Crystal & Space group & Functional & Result \\
\hline
Cl2 F4 K2 Mn1 & I4/mmm, #139 & hybrid DFT (HSE06) & computed minimum direct band gap 3.17 eV \\
Ba4 O12 Ru3 Yb1 & Cm, #8 & hybrid DFT (HSE06) & computed minimum direct band gap 1.61 eV \\
Ba2 Cd2 O2 S1 Te1 & P3m1, #156 & hybrid DFT (HSE06) & computed minimum direct band gap 1.53 eV; computed band gap in the presence of spin-orbit coupling 1.23 eV; computed smallest direct gap including spin–orbit coupling (SOC) 1.23 eV \\
Ce1 O6 Rb3 Y2 & C2/m, #12 & r2SCAN+U & computed minimum direct band gap 0.99 eV \\
C11H9N5OS & P-1, #2 & r2SCAN+rVV10 & computed minimum direct band gap 3.47 eV \\
Cs1 F6 Ti1 V1 & Imma, #74 & hybrid DFT (HSE06) & computed minimum direct band gap 1.77 eV \\
Fe2Cr3O12 & P21/c & hybrid DFT (HSE06) & computed minimum direct band gap 3.26 eV \\
Cd1 Mg1 Te2 & Pmn2_1, #31 & hybrid DFT (HSE06) & computed minimum direct band gap 2.35 eV; computed band gap in the presence of spin-orbit coupling 2.10 eV; computed smallest direct gap including spin–orbit coupling (SOC) 2.10 eV \\